Simulation summary

At the ωB97M-V/C-PCM//B3LYP-D4 with no outer waters and a literature proton hydration energy level, [TiOCl2(OH)(H2O)2]⁻ + e⁻ ⇌ [TiCl2(OH)3(H2O)]²⁻ (aq) (remark: the same calculation in ωB97M-V/SMD missed its lab check) shows a standard half-cell reduction potential versus SHE of -0.82 V.